DFT results

MgHgPbSiP₄ (I4̄) was studied in DFT-HSE06, where its mh* (harmonic average over directions) equals 0.292 m₀ and its mixing energy relative to MgHgSi₂P₄ and MgHgPb₂P₄ in the I4̄ structure equals 3.694 meV/atom. A sheet of PtTeCl2 (P-1) (4 layers) was studied in rVV10 (remark: doubtful), where its mh* (harmonic average over directions) equals 1.773 m₀. A free-standing 2D crystal of MoSSe (R3m) (1 layer) was studied in optB88-vdW (remark: doubtful), where its mh* (harmonic average over directions) equals 3.844 m₀. Ir2Sb2TeS (P21) was studied in DFT-r2SCAN, where its mh* (harmonic average over directions) equals 0.346 m₀ and its mixing energy relative to IrSbTe and IrSbS in the P213 structure equals 66.38 meV/atom. MgPb2SnSe4 (C2/m) was studied in DFT-r2SCAN, where its mh* (harmonic average over directions) equals 0.208 m₀. Within TASK, ordered Cs₂AuAs₀.₅P₀.₅ (Amm2) is found to have a mh* (harmonic average over directions) of 1.130 m₀. Within DFT-PBEsol, ordered BaAl₁.₅Ga₀.₅O₄ (P3) (remark: doubtful) is found to have a mh* (harmonic average over directions) of 2.337 m₀. Within r2SCAN+rVV10, the titanium platinum selenide Ti₂PtSe₆ (P3̄1m) (remark: doubtful: the gap is so narrow that the bands may be inverted) is found to have a mh* (harmonic average over directions) of 0.266 m₀.